Calculated properties

- bare W(110) vs. a-SiO2 (4.1 OH/nm²), initial uptake of HfCl4 after the inhibitor thiophene (100 Pa; a full layer wherever it stays), precursor at 10 Pa: transition-state theory on optB88-vdW//r2SCAN+rVV10 (no better than guessing on published processes) (remark: r2SCAN+rVV10 missed its lab check on sticking probabilities; first steps on ideal surfaces, not a film's selectivity; one patch of a glass that a learned potential made; the limits are for a further step that takes 1 s or no time; the slab has a lower form; this approach missed its lab check on selectivity; uptake on W(110) is rough) lower limit of log10 r_uptake(W(110)) − log10 r_uptake(SiO2) at 150 °C -13.2, lower limit of log10 r_uptake(W(110)) − log10 r_uptake(SiO2) at 250 °C -14.1, lower limit of log10 r_uptake(W(110)) − log10 r_uptake(SiO2) at 350 °C -14.6, upper limit of the log10 uptake-rate ratio W(110)/SiO2 at 150 °C -0.4, upper limit of the log10 uptake-rate ratio W(110)/SiO2 at 250 °C -1.1, upper limit of the log10 uptake-rate ratio W(110)/SiO2 at 350 °C -1.5
- α-Al2O3 (R-3c), P-on-O substitution (PO), net spin 0 μB at charge +3 and 1 μB at charge +2, in a metastable form at charge +3: HSE06 (remark: it has rearranged away from the named sites; one charge is never the lowest (negative U); such energies were too low in their lab check) vertical photoluminescence energy for electron capture at charge +3 2.31 eV, vertical photoionization energy for electron emission from charge state +2 7.37 eV, vertical emission energy for radiative hole capture at charge state +2 0.74 eV, E_abs for hole photoemission to the valence band from q = +3 (vertical) 5.80 eV
- SiOCH model surface of methylated a-SiO2 (2.8 Si-CH3/nm², 1.4 OH/nm²), reaction C-H* + RuO4 → C-(RuO4·H)* at a full inhibitor layer of butanoic acid (bound by nPrCOOH + OH* → C4H7O2* + H2O; 0.7 per nm²), 1.45 nm² cell, gas at 10 Pa: transition-state theory on r2SCAN+rVV10 (remark: not checked against measurements; one patch of a glass that a learned potential made; the slab may have a lower form; with estimated vibrations) log10 A (s⁻¹), reaction from the adsorbed state, 250 °C 11.6, log10 of the first-order rate constant for reaction of the adsorbed species, in s⁻¹, at 250 °C 0.4
- gas-phase reaction Hf(CH3O)(MeCp)2(CH3) + SiH(NH2)3 → HfH(CH3O)(MeCp)2 + Si(CH3)(NH2)3, second reactant: a molecular model of a hydride on nitride; surface modeled: silicon nitride: PBE0-D3(BJ)//ωB97X-D3(BJ) (remark: not checked against measurements) H(products) − H(reactants) at 298 K -28.4 kJ/mol
- wurtzite AlN with 16.7% Sb on the cation sublattice, stress-free, one quasi-random Al40Sb8N48 cell: PBEsol (remark: the same calculation in r2SCAN+rVV10 missed its lab check; the gap is narrow, which makes responses unsure) piezoelectric coupling coefficient kt^2 1.6 %
- Pca2_1 Hf0.5Zr0.5O2 (001) slab in vacuum (4 cation layers), polar axis c, Hf and Zr in alternate planes, with 1 × (OH⁻ added on the positive face and H⁺ added on the negative face) per 26 Å² cell: HSE06 on r2SCAN+rVV10 geometries (remark: not checked against measurements; sensitive to the arrangement of H; the k-mesh can miss a band edge) ionization energy at the positive polar face 7.15 eV, ionization potential of the negatively polarized surface 7.09 eV, EA (positive polar face) 2.24 eV, electron affinity (negative polarization face) 2.17 eV, calculated VBM–CBM gap (counting any surface states) 4.9 eV
- 4H-SiC (P63mc), F on C's site next to a vacancy of Si, 4H polytype, charge +2, spin 3/2, on the hexagonal site of Si and the quasi-cubic site of C, about Cs symmetry, nucleus: Si with 4 C at 1.84 to 1.89 Å, 1.84 Å from the atom with the most spin, mean of 4 alike: DD-PBE0 on HSE06 geometries (remark: a state with opposed spins is lower; not HSE06's ground state) integrated spin magnetization in the atom's Voronoi volume 0.013 electrons
- the gas-phase dissociation Si2F6⁺ → SiF3SiF2 + F⁺, parent molecule: hexafluorodisilane: ωB97M-V//ωB97X-D3(BJ) (remark: not checked against measurements) energy of dissociation at 0 K 12.67 eV
- gaseous ReI5, name: rhenium pentaiodide: ωB97X-D3(BJ) zero-point vibrational energy (ZPVE) 0.097 eV, lowest normal-mode frequency (harmonic) 36 cm^-1, highest harmonic vibrational frequency 251 cm^-1
- oxygen interstitial (O_i) in amorphous InGaZnO4, at a site where it rests at charge 0 as a peroxide ion, with O bonded to Ga at 1.94 Å, Ga at 2.32 Å, and O bonded to Ga at 1.89 Å, Zn at 2.27 Å, Zn at 2.36 Å: HSE06 (relaxed in HSE06) (remark: a learned potential made the glass; not checked against measurements, and a related check on crystals missed; the RPA puts such levels lower in energy; one site in one model) E_CBM - E(0/-2) 1.15 eV
- Si (Fd-3m), cleavage through a sheet of interstitial H in the (111) plane, 15.61 H per nm² or 2 per primitive cell of the plane, neutral cell, cut between atomic planes 2.36 Å apart: r2SCAN+rVV10 on r2SCAN geometries (remark: not checked against measurements; the guests by themselves already part the crystal) rigid ΔW_sep per H atom (doped minus pure crystal) -1.34 eV, ideal cleavage strength (rigid separation, estimated at the opening where the r2SCAN stress peaks) 0.35 GPa, peak traction change Δσ_max/σ_max,0 relative to the pure crystal (estimated at the r²SCAN peak opening) -98.5 %
- bare Ru(0001), reaction Ru(EtCp)2 → C14H17Ru* + H* (by C-H scission; Ru(EtCp)2 = bis(ethylcyclopentadienyl)ruthenium) at a full inhibitor layer of thiophene (bound by thiophene → C4H4S*; 2.5 per nm²), 1.57 nm² cell: rev-vdW-DF2//r2SCAN+rVV10 (remark: not checked against measurements) ETS relative to the separated reactants 0.22 eV, transition-state energy relative to the adsorbed state 1.10 eV, ΔETS, inhibited minus uninhibited surface, each at its best site 2.06 eV, reaction energy from the separated reactants to the adsorbed products 0.13 eV
- HF-covered hydroxylated monoclinic HfO2(-111) (terminal OH 2.3 nm⁻², bridging OH 2.3 nm⁻², HF 4.6 nm⁻²), 1.31 nm² cell: r2SCAN+rVV10 (remark: a rebuilt layer, which a real surface needn't reach) q_O from Bader analysis before modification, averaged over surface O that will bond to 1 added H -1.29 e, average Bader charge on surface O atoms with 1 added H, after surface modification -1.23 e, avg. O-Hf back bond length, surface before modification, intact bonds, surface O with 1 added H 2.123 Å, mean interatomic distance along intact O–Hf back bonds in the modified surface, for surface O binding 1 added H 2.284 Å
- Al(CH3)ClI_ads → Al(CH3)Cl_ads + I_ads on aluminum-terminated theta-phase CuAl2(001): RPBE//rev-vdW-DF2 (remark: this method puts whole depositions too far uphill) surface reaction energy ΔE, each adsorbate in its own cell 0.07 eV
- anatase polymorph of TiO2 with substitution of 2 Ti by In and 2 O by F in every 8 formula units, lowest arrangement found, stress-free, space group P-421m: r2SCAN+rVV10 (remark: not checked against measurements) normalized projection of the VBM onto O atoms 0.92, fractional contribution of titanium to the conduction band edge 0.98
- amorphous Si44N62H26 (a model of SiN:H at 20 at.% H concentration), reaction Si-H + CH3OH → Si-OCH3 + H2 of one molecule with one Si-H bond, at one 1.48 Å bond picked as typical, with the attacked Si bonded to 1 H and 3 N, and the leaving H to 1 Si: r2SCAN+rVV10 (remark: this method missed its lab check on reaction energies; the glass is a bond-switching model) reaction free energy (25 °C, 1 bar of each gas, by-product in the gas phase) -0.54 eV, reaction free energy (400 °C, 1 bar of each gas, by-product in the gas phase) -0.29 eV, reaction free energy (900 °C, 1 bar of each gas, by-product in the gas phase) -0.01 eV
- Si(110) surface with all other surface sites capped by H, reaction SiH3* + H* → SiH2* + H2(g) (elimination from an adsorbed fragment; the group's H leaves with the other site's H) at two bonded surface atoms (Ge-SiH3 and Ge-H), 1.25 nm² cell: transition-state theory on rev-vdW-DF2//r2SCAN+rVV10 (remark: not checked against measurements; may be too high, as the path was followed without spin) log10(k/s⁻¹) at 400 °C -1.7, log10(k/s⁻¹) at 600 °C 1.7, log10(k/s⁻¹) at 800 °C 3.8, log10(k/s⁻¹) at 1000 °C 5.2
- gas-phase dissociation SiCl2(SMe2)⁻ (in loosely held pieces) → SiCl(SMe2)⁻ + Cl: ωB97M-V//ωB97X-D3(BJ) (remark: not checked against measurements; a ground state's spin is unsure) energy of dissociation at 0 K 4.44 eV
- amorphous In-Ga oxide (In:Ga = 1:1), Ga atom (bonded to 5 O; 3.61 Å from the defect) at interstitial H (charge -1; as H on metal; nearest metals Ga at 1.7 Å, In at 2.0 Å, Ga at 3.3 Å, In at 3.3 Å and In at 3.4 Å): HSE06 on r2SCAN geometries (remark: such values missed their lab check; a learned potential made the glass; usually not the lowest form at this charge) quadrupole interaction constant C_Q of the ⁷¹Ga nucleus 21.6 MHz
- amorphous Si3N4 with 4.3 NH2 and 4.3 NH per nm², reaction [C2H3O2]* + Mo(NMe2)4 → NMe2* + [C2H3O2]Mo(NMe2)3 (Mo(NMe2)4 = tetrakis(dimethylamido)molybdenum) at a full inhibitor layer of acetic acid (bound by AcOH + NH2* → C2H3O2* + NH3; 4.3 per nm²), less one molecule per cell,, 1.16 nm² cell: r2SCAN+rVV10 (remark: an unconfirmed saddle; one patch of a glass that a learned potential made; the slab has a lower form) QTAIM charge of the reacting Si atom at the transition state 3.17 e, QTAIM charge of the reacting O atom at the transition state -1.45 e, QTAIM charge of the reacting Mo atom at the transition state 1.97 e, QTAIM charge of the reacting N atom at the transition state -1.16 e
- bond scission in SiH2OCH(CH3)2* giving CH3CH(CH3)O* and SiH2* on C49-TiSi2(021) terminated by Si atoms (lattice constants a < c < b): optB88-vdW//rev-vdW-DF2 (remark: not checked against measurements) surface reaction energy ΔE, each adsorbate in its own cell -0.35 eV
- the aqueous cleavage of the Si-C bond of Si(OH)3-CH2SiH3 (a cluster model of SiC or SiCO) by acid hydrolysis with H3O⁺, 2 further explicit waters, etchant at 1 mol/L, dissociative path: B3LYP-D4/C-PCM (remark: this method missed its lab check; probably too high, as the hydronium must stay beside the bond) free energy rise between the two structures that determine the ωB97M-V barrier (25 °C) 148.1 kJ/mol
- the reaction cyclo[C(CH2CH3)(SiCl2)CHCHCHCH]* → cyclo[C(CH2CH3)(SiCl)CHCHCHCH]* + Cl* on Ni/Si-terminated NiSi(111): r2SCAN+rVV10//rev-vdW-DF2 (remark: the same calculation in rev-vdW-DF2 missed its lab check; the saddle has no imaginary mode on a rigid slab; the barrier may be too low, as DFT didn't follow the whole path) barrier height from the adsorbed reactant to the transition state 0.18 eV
- reaction Rh(acac)* → Rh(CH3C(O)CC(CH3)O)* + H* on Al/Rh-terminated RhAl(110), acac: acetylacetonate: harmonic transition-state theory on optB88-vdW//rev-vdW-DF2 (remark: the same calculation in rev-vdW-DF2 missed its lab check on barriers) log10 of the forward rate constant in s⁻¹ at 200 °C 6.0, log10 of the forward rate constant in s⁻¹ at 300 °C 7.2, log10 of the forward rate constant in s⁻¹ at 400 °C 8.1, log10 kb (s⁻¹ per site, unit coverages) at 300 °C 7.2
- dissociation of adsorbed C2H6 into 2 adsorbed CH3 on the Si/Ti-terminated Ti5Si3(0001) surface: RPBE//rev-vdW-DF2 (remark: not checked against measurements; the program warned about an electronic state; its magnetic state may differ from rev-vdW-DF2's) surface reaction energy ΔE, each adsorbate in its own cell -1.21 eV
- β-Ga2O3 (C2/m), C on O's site next to Ti on Ga's site, in its lowest form at each charge: r2SCAN (remark: the pair may not be bound; its two charges lie on unlike sites or axes; not checked against measurements) E(+3/+1) - E_VBM 1.02 eV, dε(+3/+1)/dP, referenced to the VBM -6 meV/GPa, pressure coefficient of EC − ε(+3/+1) 51 meV/GPa
- B-Ta2O5 (C2/c), Mo on Ta's site: DD-RSH-CAM (remark: not converged with the cell's size; less sure for a partly filled d or f shell; a charge may not be stable) E(-2/-3) - E_VBM 5.37 eV, E_CBM - E(-2/-3) 0.28 eV
- Ca/Hf co-doped zinc-blende AlN (12.5% Ca and 12.5% Hf, as fractions of cation sites), stress-free, one quasi-random Al36Ca6Hf6N48 cell: r2SCAN+rVV10 cell volume normalised by the number of cation sites 23.40 Å3
- the aqueous cleavage of the Si-O bond of Si(CH3)(OH)2-OSiH3 (a cluster model of a low-k organosilicate) by water (helped by H3PO4), 3 further explicit waters, etchant at 1 mol/L, associative path: ωB97M-V/C-PCM//B3LYP-D4 (remark: this method missed its lab check; the change with temperature is unreliable) lg(k/s⁻¹) per bond from Eyring theory at 80 °C and c(etchant) = 1 mol/L -3.6, lg(k/s⁻¹) per bond from Eyring theory at 160 °C and c(etchant) = 1 mol/L -2.3
- Au3In3Sr (Pmmn), r2SCAN structure, axes a < b < c: PBEsol ρλ along the a axis at constant λ 14.1 ×10⁻¹⁶ Ω m², resistivity–mean free path product for transport along b, constant-λ approximation 18.1 ×10⁻¹⁶ Ω m², ρλ along the c axis at constant λ 23.0 ×10⁻¹⁶ Ω m², resistivity times electron mean free path (same λ for all states, from the directional mean of the conductivity) 17.7 ×10⁻¹⁶ Ω m²
- clean tungsten (110) surface, H2O adsorbed on a full inhibitor layer of bis(dimethylamino)dimethylsilane (bound by SiMe2(NMe2)2 → SiC4H12N* + C2H6N*; 1.3 per nm²), 1.48 nm² cell: r2SCAN+rVV10 shortest distance from the molecule's O to the surface's W 2.30 Å, net Bader charge of the adsorbed molecule -0.03 e
- monoclinic (P21/c) ZrO2, clamped to the polar phase's (111) plane at -1% biaxial strain, in its own lowest orientation: PBEsol (remark: not checked against measurements; the monoclinic phase is strongly distorted) mean static dielectric constant at fixed strain 24.1, static relative permittivity perpendicular to the film, strain fixed, long axis ~55° and twofold axis ~55° from the normal, normal in its acute angle 22.5, orientationally averaged ε∞ 5.29, lowest principal static dielectric constant at constant strain 17.6, intermediate principal static κ at fixed strain 23.7, largest principal low-frequency dielectric constant, clamped (fixed strain) 31.0